{"formula": "GaAl3BAs5", "sg": "Imm2", "case": "(010) surface, 7.7 Å film", "xc": "HSEsol", "remark": "doubtful: it includes the strain energy of another functional's geometry", "surface energy γ [J/m2]": 0.82}
{"formula": "Li2TlAsS4", "sg": "I-42m", "case": "(100) surface, 6.6 Å film", "xc": "DFT-r2SCAN", "surface energy γ [J/m2]": 0.29}
{"formula": "Ti3Nb2C5 (100)", "sg": "C2/m, #12", "case": "8.9 Å film", "xc": "DFT-HSE06", "remark": "doubtful: it includes the strain energy of another functional's geometry", "surface energy γ [J/m2]": 3.99}
{"formula": "TaLa2LiO6 (11-20)", "sg": "R-3, #148", "case": "11.3 Å film", "xc": "MACE-MPA-0 (machine-learned potential)", "remark": "doubtful: the cells may differ in a second way, such as a distortion that only some of them made, so their differences needn't come from the stated change", "surface energy γ [J/m2]": 0.66}